compound	space group	method	volume per atom [Å^3/atom]
CaCu2SiSe4	I-42m	LDA	21.9